Computed values

a-InGaZnO (In:Ga:Zn = 3:1:1), Ga atom (bonded to 4 O; 3.82 Å from the defect) (the higher in coupling of 2 such) at interstitial H (charge -1; as a hydroxyl; nearest metals Ga at 2.6 Å, Ga at 2.7 Å, In at 2.7 Å, In at 2.8 Å and In at 3.2 Å) by r2SCAN (remark: such values missed their lab check; a learned potential made the glass; metals trap two of the electrons, and in HSE06 such forms are almost never as stable as charge +1) -> ⁷¹Ga quadrupolar coupling constant C_Q 7.6 MHz, η (EFG) 0.66
reduced-density amorphous InGaZnO4 (ρ = 4.75 g cm⁻³), Ga atom (bonded to 4 O; to 5 O without the defect; 2.40 Å from the defect) at an O vacancy (charge +2; the missing O was bonded to 3 In and 1 Ga; nearest metals In at 2.0 Å, In at 2.2 Å, Ga at 2.4 Å, In at 2.8 Å and Zn at 3.6 Å) by r2SCAN (remark: such values missed their lab check; a learned potential made the glass; includes a lasting rearrangement of the glass) -> ⁷¹Ga quadrupolar coupling constant C_Q 9.7 MHz, η (EFG) 0.43
amorphous Ga-Zn oxide (Ga:Zn = 1:1), Ga atom (neighbours O at 1.93, 1.94, 1.99 and 2.11 Å; H at 1.55 Å; nearest metal Ga at 2.83 Å; 1.55 Å from the defect) at interstitial H (charge -1; as H on metal; nearest metals Ga at 1.5 Å, Zn at 2.1 Å, Ga at 2.7 Å, Zn at 2.9 Å and Ga at 3.1 Å) by r2SCAN (remark: such values missed their lab check; a learned potential made the glass; usually not the lowest form at this charge) -> ⁷¹Ga quadrupolar coupling constant C_Q -35.6 MHz, η (EFG) 0.27
non-crystalline Ga2O3, Ga atom (bonded to 4 O; 2.07 Å from the defect) at an O vacancy (charge +2; the missing O was bonded to 3 Ga; nearest metals Ga at 1.9 Å, Ga at 2.1 Å, Ga at 2.4 Å, Ga at 3.5 Å and Ga at 3.5 Å) by HSE06 on r²SCAN geometries (remark: such values missed their lab check; a learned potential made the glass; the sign means little, as η is near 1) -> ⁷¹Ga quadrupolar coupling constant C_Q -14.3 MHz
amorphous ternary oxide containing indium and gallium in a mole ratio of 1 to 5, Ga atom (bonded to 4 O; 2.84 Å from the defect) at an O vacancy holding one H (charge -1; as H on metal; the missing O was bonded to 1 In and 2 Ga; nearest metals Ga at 1.3 Å, Ga at 1.8 Å, In at 2.4 Å, Ga at 3.1 Å and Ga at 3.6 Å) by LAK on r²SCAN geometries (remark: such values missed their lab check; a learned potential made the glass; the structure isn't a minimum in HSE06; it may ionize in a larger cell; metals trap two of the electrons, and in HSE06 such forms are almost never as stable as charge +1) -> ⁷¹Ga quadrupolar coupling constant C_Q 18.7 MHz
a-InGaZnO (In:Ga:Zn = 1:2:1), Ga atom (neighbours O at 1.83, 1.90 and 1.93 Å; H at 1.54 Å; nearest metal Zn at 2.82 Å; 1.54 Å from the defect) at an O vacancy holding one H (charge +1; as H on metal; the missing O was bonded to 1 In and 2 Ga; nearest metals Ga at 1.7 Å, In at 2.7 Å, Ga at 2.9 Å, Ga at 3.0 Å and Zn at 3.1 Å) by HSE06 on r²SCAN geometries (remark: such values missed their lab check; a learned potential made the glass) -> ⁷¹Ga quadrupolar coupling constant C_Q -33.5 MHz, η (EFG) 0.59
amorphous Ga-Zn oxide (Ga:Zn = 5:1), Ga atom (bonded to 4 O; 3.31 Å from the defect) at interstitial H (charge -1; as H on metal; nearest metals Ga at 1.7 Å, Zn at 1.7 Å, Ga at 3.0 Å, Ga at 3.1 Å and Ga at 3.2 Å) by HSE06 on r²SCAN geometries (remark: such values missed their lab check; a learned potential made the glass; usually not the lowest form at this charge; includes a lasting rearrangement of the glass) -> ⁷¹Ga quadrupolar coupling constant C_Q -19.0 MHz
a-InGaZnO (In:Ga:Zn = 2:1:3), Ga atom (bonded to 4 O; 3.26 Å from the defect) at an O vacancy holding one H (charge +1; as H on metal; the missing O was bonded to 1 Ga and 2 Zn; nearest metals Ga at 1.8 Å, Zn at 1.9 Å, Zn at 2.1 Å, Zn at 2.9 Å and Ga at 3.3 Å) by r2SCAN (remark: such values missed their lab check; a learned potential made the glass) -> ⁷¹Ga quadrupolar coupling constant C_Q 9.2 MHz, η (EFG) 0.26
a-InGaZnO (In:Ga:Zn = 2:3:1), Ga atom (bonded to 5 O; 3.66 Å from the defect) at interstitial H (charge -1; as H on metal; nearest metals In at 1.7 Å, In at 3.0 Å, Ga at 3.1 Å, Ga at 3.3 Å and Ga at 3.6 Å) by LAK on r²SCAN geometries (remark: such values missed their lab check; a learned potential made the glass; usually not the lowest form at this charge) -> ⁷¹Ga quadrupolar coupling constant C_Q -7.5 MHz
amorphous ternary oxide containing gallium and zinc in a mole ratio of 2 to 1, Ga atom (bonded to 5 O; 3.52 Å from the defect) at an O vacancy holding one H (charge +1; as H on metal; the missing O was bonded to 2 Ga and 1 Zn; nearest metals Ga at 1.7 Å, Zn at 1.8 Å, Ga at 3.0 Å, Zn at 3.3 Å and Ga at 3.5 Å) by r2SCAN (remark: such values missed their lab check; a learned potential made the glass) -> ⁷¹Ga quadrupolar coupling constant C_Q 15.7 MHz, η (EFG) 0.71
amorphous In-Ga oxide (In:Ga = 1:2), Ga atom (with a share of the trapped electrons; neighbours O at 1.89, 1.91 and 2.04 Å; nearest metal In at 2.59 Å; 2.1 Å from the defect) at an O vacancy (charge 0; the missing O was bonded to 3 In and 1 Ga; nearest metals In at 1.7 Å, Ga at 2.1 Å, In at 2.3 Å, In at 2.4 Å and Ga at 3.0 Å) by r2SCAN (remark: such values missed their lab check; a learned potential made the glass; the sign means little, as η is near 1) -> ⁷¹Ga quadrupolar coupling constant C_Q -22.9 MHz, η (EFG) 0.94
a-InGaZnO (In:Ga:Zn = 1:1:2), Ga atom (bonded to 4 O; 3.70 Å from the defect) at an O vacancy (charge +2; the missing O was bonded to 2 In and 1 Ga; nearest metals In at 2.3 Å, In at 2.3 Å, Ga at 3.2 Å, Ga at 3.3 Å and Ga at 3.3 Å) by r2SCAN (remark: such values missed their lab check; a learned potential made the glass; includes a lasting rearrangement of the glass) -> ⁷¹Ga quadrupolar coupling constant C_Q 8.3 MHz, η (EFG) 0.21
a-InGaZnO (In:Ga:Zn = 1:4:1), Ga atom (bonded to 5 O at 1.87 to 2.06 Å), pristine, quenched model 6 by r2SCAN (remark: such values missed their lab check; a learned potential made the glass) -> ⁷¹Ga quadrupolar coupling constant C_Q -11.6 MHz, η (EFG) 0.61
a-InGaZnO (In:Ga:Zn = 1:3:6), Ga atom (bonded to 4 O; 2.34 Å from the defect) at two interstitial H from a split H2 (charge 0; as one H on metal and a hydroxyl; the metals nearest to either H are Zn at 1.7 Å, Zn at 1.8 Å, Ga at 2.3 Å, Zn at 2.5 Å and In at 2.7 Å) by r2SCAN (remark: such values missed their lab check; a learned potential made the glass) -> ⁷¹Ga quadrupolar coupling constant C_Q -20.3 MHz, η (EFG) 0.21